amorphous indium-zinc oxide (1:3 In:Zn), O atom (bonded to 4 Zn; 3.70 Å from the defect) at interstitial H (charge +1; as a hydroxyl; nearest metals Zn at 2.2 Å, Zn at 2.3 Å, Zn at 2.5 Å, Zn at 2.7 Å and Zn at 2.7 Å) by LAK on r2SCAN geometries (remark: such values missed their lab check; a learned potential made the glass) -> ¹⁷O quadrupolar coupling constant C_Q -2.05 MHz
amorphous In-Ga-Zn-O (In:Ga:Zn = 2:1:1), O atom (bonded to 2 In, 1 Ga and 1 Zn; 3.48 Å from the defect) at an O vacancy with one H 2.6 Å away (charge -1; as H on metal; the missing O was bonded to 3 In; the metals nearest to the vacant site are In at 1.7 Å, In at 1.8 Å, In at 2.3 Å, In at 3.1 Å and Ga at 3.4 Å) by r²SCAN (remark: such values missed their lab check; a learned potential made the glass; it may ionize in a larger cell; metals trap two of the electrons, and in HSE06 such forms are almost never as stable as charge +1) -> ¹⁷O quadrupolar coupling constant C_Q -2.58 MHz, EFG asymmetry parameter η 0.41
amorphous In-Ga-Zn-O (In:Ga:Zn = 4:1:1), O atom (bonded to 4 In; 3.38 Å from the defect) at interstitial H (charge +1; as a hydroxyl; nearest metals In at 2.4 Å, In at 2.6 Å, In at 2.7 Å, Ga at 2.8 Å and Ga at 2.8 Å) by r²SCAN (remark: such values missed their lab check; a learned potential made the glass; includes a lasting rearrangement of the glass) -> ¹⁷O quadrupolar coupling constant C_Q -1.41 MHz, EFG asymmetry parameter η 0.53
amorphous gallium-zinc oxide (1:1 Ga:Zn), O atom (bonded to 2 Ga and 1 Zn; 2.80 Å from the defect) at an O vacancy holding one H (charge -1; as H on metal; the missing O was bonded to 2 Ga and 1 Zn; nearest metals Ga at 1.9 Å, Zn at 2.1 Å, Ga at 2.6 Å, Zn at 3.0 Å and Zn at 3.1 Å) by r²SCAN (remark: such values missed their lab check; a learned potential made the glass; metals trap two of the electrons) -> ¹⁷O quadrupolar coupling constant C_Q 4.97 MHz, EFG asymmetry parameter η 0.50
amorphous In-Ga-Zn-O (In:Ga:Zn = 1:2:1), O atom (bonded to 2 In, 1 Ga and 1 Zn at 1.92 to 2.27 Å), pristine structure from quench run 5 by r²SCAN (remark: such values missed their lab check; a learned potential made the glass) -> ¹⁷O quadrupolar coupling constant C_Q -2.68 MHz, EFG asymmetry parameter η 0.56
amorphous indium-gallium oxide (1:1 In:Ga), O atom (bonded to 1 In and 2 Ga; 3.04 Å from the defect) at an O vacancy (charge 0; the missing O was bonded to 2 In and 2 Ga; nearest metals In at 2.0 Å, Ga at 2.0 Å, Ga at 2.4 Å, In at 2.9 Å and In at 3.4 Å) by LAK on r2SCAN geometries (remark: such values missed their lab check; a learned potential made the glass) -> ¹⁷O quadrupolar coupling constant C_Q 4.69 MHz
amorphous Ga-Zn oxide (Ga:Zn = 2:1), O atom (bonded to 3 Ga; 3.33 Å from the defect) at an O vacancy (charge +2; the missing O was bonded to 2 Ga and 2 Zn; nearest metals Ga at 2.1 Å, Zn at 2.2 Å, Ga at 2.4 Å, Ga at 3.5 Å and Zn at 3.5 Å) by LAK on r2SCAN geometries (remark: such values missed their lab check; a learned potential made the glass; includes a lasting rearrangement of the glass) -> ¹⁷O quadrupolar coupling constant C_Q 5.58 MHz
amorphous In-Ga-Zn-O (In:Ga:Zn = 2:1:2), O atom (bonded to 2 In and 1 Zn; 3.11 Å from the defect) at an O vacancy (charge 0; the missing O was bonded to 2 In and 1 Zn; nearest metals In at 1.7 Å, In at 1.9 Å, Zn at 2.0 Å, Zn at 2.9 Å and Ga at 3.6 Å) by HSE06 on r2SCAN geometries (remark: such values missed their lab check; a learned potential made the glass) -> ¹⁷O quadrupolar coupling constant C_Q 4.67 MHz
amorphous In-Ga-Zn-O (In:Ga:Zn = 3:2:1), O atom (bonded to 1 In, 1 Ga and 2 Zn at 1.96 to 2.32 Å), pristine structure from quench run 3 by r²SCAN (remark: such values missed their lab check; a learned potential made the glass) -> ¹⁷O quadrupolar coupling constant C_Q -1.49 MHz, EFG asymmetry parameter η 0.81
amorphous In-Ga-Zn oxide (In:Ga:Zn = 2:3:1), O atom (bonded to 3 Ga at 1.82 to 1.96 Å), defect-free, quenched sample 5 by HSE06 on r2SCAN geometries (remark: such values missed their lab check; a learned potential made the glass) -> ¹⁷O quadrupolar coupling constant C_Q 4.45 MHz
amorphous indium-gallium oxide (3:1 In:Ga), O atom (bonded to 2 In and 1 Ga; 3.06 Å from the defect) at interstitial H (charge +1; as a hydroxyl; nearest metals Ga at 2.2 Å, In at 2.6 Å, In at 3.0 Å, Ga at 3.1 Å and In at 3.2 Å) by LAK on r2SCAN geometries (remark: such values missed their lab check; a learned potential made the glass) -> ¹⁷O quadrupolar coupling constant C_Q 4.98 MHz
amorphous indium-zinc oxide (1:2 In:Zn), O atom (bonded to 2 In and 2 Zn; 2.94 Å from the defect) at an O vacancy (charge 0; the missing O was bonded to 2 In and 2 Zn; nearest metals Zn at 1.5 Å, Zn at 1.6 Å, In at 2.3 Å, In at 2.6 Å and Zn at 2.9 Å) by LAK on r2SCAN geometries (remark: such values missed their lab check; a learned potential made the glass; the sign means little, as η is near 1) -> ¹⁷O quadrupolar coupling constant C_Q -2.87 MHz